Computed values

Task: estimate the HSE06 result for Sc on Ga's site in zinc-blende GaAs [F-43m].
Answer: shortest Sc–As separation, defect charge 0 2.55 Å and Sc dopant offset from the lattice site at q = 0 0.13 Å